At the HSE06 level, a (10-2) slab of chondrodite (Mg5Si2O8F2) (terminated by F over Mg, from the bulk band edges) shows an ionization energy of 7.5 eV.
At the RPA+ on r2SCAN's orbitals level, oxygen diffusion via vacancies in zinc monoxide (ZnO) (q=+2) (remark: not checked against measurements) shows a migration barrier (one hop, over the second shortest distance, 3.24 Å) of 1.31 eV.
At the r2SCAN with HSE06 band edges level, cobalt in an interstitial position in cubic diamond (carbon) (under the most favorable growth conditions for the defect) shows a formation energy with Fermi level at valence band top (charge +2) of 13.43 eV, a formation energy with Fermi level at valence band top (charge +1) of 13.45 eV, a formation energy with Fermi level at valence band top (charge 0) of 15.62 eV and a formation energy with Fermi level at valence band top (charge -1) of 18.30 eV.
According to r2SCAN, the (0001) surface of Ti3IrPtIn3 (P-6) (ending in IrPtIn3 over 3 Ti and, on the other side, ending in 3 Ti over IrPtIn3) has a mean surface energy of 1.61 J/m² and a mean tensile surface stress averaged over directions of 0.5 N/m.
At the r2SCAN with HSE06 band edges level, lithium-site magnesium in Li2Pt(IO3)6 (P3, no. 143) (on the 1a site, fractional coordinates 0, 0, 0) shows a zero phonon line (hole capture at charge 0) of 2.31 eV, a relaxation energy (hole capture at charge 0) of 1.04 eV, a mean phonon energy (hole capture at charge 0) of 57 meV, a lower bound on the Huang Rhys factor (hole capture at charge 0) of 18.1, a classical barrier to nonradiative capture (hole capture at charge 0) of 0.39 eV and an emission peak if radiative (hole capture at charge 0) of 1.27 eV.
At the r2SCAN with HSE06 band edges level, oxygen-site nitrogen in lithium praseodymium oxide (LiPrO2) (P21/c, no. 14) (4e site (0.41, 0.24, 0.98)) shows a unpaired electrons (charge +3) of 2, a unpaired electrons (charge +2) of 1, a unpaired electrons (charge 0) of 1 and a unpaired electrons (charge -1) of 0.00.
At the r2SCAN with HSE06 band edges level, interstitial sulfur in spinel magnesium scandium sulfide shows a transition level above valence band (+2/+1) of 0.37 eV, a transition level below conduction band (+2/+1) of 2.26 eV, a transition level above valence band (+1/0) of 0.51 eV, a transition level below conduction band (+1/0) of 2.13 eV, a transition level above valence band (0/-2) of 2.61 eV and a transition level below conduction band (0/-2) of 0.02 eV.
At the r2SCAN level, a (101) slab of gallium chromium tin oxide (GaCrSnO6) (P42nm, no. 102) (terminated by O over Cr) shows a work function of 6.8 eV.